At the MACE-MPA-0 (machine-learned potential) level, RbLiO in P63/mmc, hexagonal shows an energy of formation of -1.34 eV per atom.